Computed values

* SnVO₄ (I4₁md, tetragonal): r2SCAN+U shifted to the HSE06 gap ordinary-ray index of refraction at a wavelength of 589 nm 2.35, refractive index n_c at 589 nm 2.40
* Mg₂InVN₄ (Pmn2₁, orthorhombic): r2SCAN shifted to the HSE06 gap refractive index along the a axis at 589 nm 2.56, n_b(589 nm) 2.42, refractive index n_c at 589 nm 2.54